Computed values

formula; space group; case; measured; theory; remark; result
ordered MgZn0.25Cd0.75Al; P-43m; -; -; GGA-PBEsol; -; lowest Γ-point phonon frequency excluding acoustic modes (imaginary reported as negative) 74.36 cm^-1
ZnIn4P4Se; R3m; -; -; PET-OMat-S (machine-learned potential); -; compression modulus 57 GPa
As4CaCd5; P-3m1; -; -; PET-MAD-S 1.6 (machine-learned potential); -; volume per atom 24 Å^3/atom
HfTi2N2; Immm; at 7.5 GPa; -; GGA-PBEsol; -; density of electronic states g(E) within roughly 0.2 eV on either side of the Fermi level 0.384 states/eV per atom
InS; I4/mmm; -; -; GGA-PBEsol; doubtful: the cell is unstable against strain in DFT; "elastic stiffness constant C11 50.66 GPa; elastic stiffness constant C12 87.20 GPa; elastic stiffness constant C13 33.28 GPa; elastic stiffness constant C33 67.92 GPa; elastic stiffness constant C44 13.81 GPa"
Nb2O6Pb; C2/m; -; -; RS-DDH; -; calculated VBM–CBM gap 4.2 eV
MoNbSi4; C2/m; at 1.5 GPa; -; SevenNet-l3i5 (machine-learned potential); -; lowest Γ-point phonon frequency excluding acoustic modes (imaginary reported as negative) 162.7 cm^-1
Ag2Br3Cs; Immm; on the lattice of CsAg2Cl3; -; r²SCAN; without LO-TO splitting; ω_max(Γ) 189 cm^-1
N4Zr3; C2/m; -; -; LDA; doubtful: it includes the strain energy of another functional's geometry; formation energy -1.9 eV/atom
AgInTe2; I-42m; +0.5% biaxial strain in the (110) plane; unstrained AgInTe2 (I-42d): smallest direct gap = 1.12 eV (300 K, absorption); GW (G0W0 from r2SCAN); -; calculated minimum vertical band gap 1.866 eV
Ag4PdPt4; I4/mmm; -; -; MACE-MPA-0 (machine-learned potential); -; formation energy 0.0 eV/atom
Ru3V2Zn; P4/mmm; -1.6% uniaxial strain along [001]; -; HSE12; -; volume per atom 13 Å^3/atom
Nb4AuC2S; P-6m2; -; -; BLYP; -; density of electronic states g(E) within roughly 0.2 eV on either side of the Fermi level 0.402 states/eV per atom
InCu2Sn4; R-3m; -; -; SevenNet-0 (machine-learned potential); -; volume per atom 24 Å^3/atom
GaAl2BN4; I-4; at 8 GPa; -; LDA; -; volume per atom 9 Å^3/atom
O2PbV; R-3m; +3% uniaxial strain along [1-100]; -; GGA-PBEsol; without LO-TO splitting; ω_max(Γ) 491 cm^-1
CuMo3RhTi3; R3; -; -; LDA; doubtful: it includes the strain energy of another functional's geometry; formation energy -0.2 eV/atom
KNO2; C2; -; -; LDA; doubtful; harmonic mean of the directional hole effective masses 4.772 m0
Cu2GePd3; Cmmm; -3% uniaxial strain along [010], other dimensions held; -; SOGGA; -; "density of electronic states g(E) within roughly 0.2 eV on either side of the Fermi level 0.247 states/eV per atom; energy difference ΔE with respect to the unstrained lattice 10.71 meV/atom; uniaxial stress (tension positive) -8.691 GPa"
C2LaNY2; P-3m1; -1% biaxial strain in the (0001) plane; -; r²SCAN; -; lowest Γ-point phonon frequency excluding acoustic modes (imaginary reported as negative) 103.3 cm^-1
Ba2H4Pd; I4/mmm; -; -; HSE; doubtful: it includes the strain energy of another functional's geometry; formation energy -0.6 eV/atom
GaI6In2Na; R-3; -; -; HSE; -; formation energy -0.7 eV/atom
B19 MoRh; Pmma; -; -; r²SCAN; -; compression modulus 287 GPa
H6In2Ra; R3m; -; -; GGA-PBEsol; without LO-TO splitting; ω_max(Γ) 1627 cm^-1